[HISS] vacant oxygen site near the boundary between amorphous Al2O3 and the (-201) face of β-phase Ga2O3, 0.7 Å into the amorphous Al2O3 from interface 2, total charge +1, reaction: H in the O vacancy → the vacancy + H on a nearby anion (remark: one path at one site in one model; not checked against measurements): forward barrier = 2.49 eV
[non-spin-polarized r2SCAN+rVV10//rev-vdW-DF2] reaction HfCpCl2* → HfCpCl* + Cl* on HfN(100) (remark: the same calculation in rev-vdW-DF2 missed its lab check; these minima needn't be the lowest): forward barrier from the local minimum just before the transition state = 0.441 eV, reverse barrier from the local minimum just after the transition state = 0.484 eV
[r2SCAN with semicore states] a-InZnO (In:Zn = 1:5), O atom (bonded to 4 Zn at 1.90 to 2.01 Å), quenched sample no. 1, free of defects (remark: such values missed their lab check; a learned potential made the glass): quadrupole coupling C_Q of ¹⁷O = -1.18 MHz
[r2SCAN+rVV10] a 6-atom Mo cluster on Cu(100), lowest form found, unreacted with the surface (remark: this method missed its lab check): binding energy per atom against isolated adatoms (positive if bound) = 1.67 eV, energy per atom relative to the bulk metal = 1.65 eV, binding energy per atom against free atoms (positive if bound) = 4.34 eV, energy to split into adsorbed clusters of 4 and 2 atoms = 1.62 eV, energy to split into adsorbed clusters of 3 and 3 atoms = 2.58 eV